{"compound": "Cr3 P4 Rh1", "space_group": "Pm, no. 6", "method": "r2SCAN meta-GGA", "Rh local moment [Bohr magnetons]": 0.11}
{"compound": "Zr5Zn2Sb", "space_group": "I4/mcm", "method": "r2SCAN meta-GGA", "Sb local moment [Bohr magnetons]": -0.05}
{"compound": "Ba2 O6 W1 Yb1", "space_group": "P1̄, no. 2", "method": "r²SCAN+U", "Yb local moment [Bohr magnetons]": 0.58, "W local moment [Bohr magnetons]": -0.29}
{"compound": "C4 Co1 Hg1 N4 Se4", "space_group": "I4̄, no. 82", "method": "r2SCAN meta-GGA", "Co local moment [Bohr magnetons]": 2.39}
{"compound": "Mn2 Ni3 Pd3", "space_group": "Pmmm, no. 47", "method": "r2SCAN meta-GGA", "Mn local moment [Bohr magnetons]": 3.89}
{"compound": "Ni13 V2", "space_group": "P1̄, no. 2", "method": "r2SCAN meta-GGA", "V local moment [Bohr magnetons]": -0.19}
{"compound": "Cu1 F6 Pd1 Zn1", "space_group": "C2/c, no. 15", "method": "r²SCAN+U", "Cu local moment [Bohr magnetons]": -0.79, "Pd local moment [Bohr magnetons]": 1.42}
{"compound": "Au1 Fe2 Pt1", "space_group": "Pmmm, no. 47", "method": "r2SCAN meta-GGA", "Fe local moment [Bohr magnetons]": 3.21, "Pt local moment [Bohr magnetons]": 0.40, "Au local moment [Bohr magnetons]": 0.09}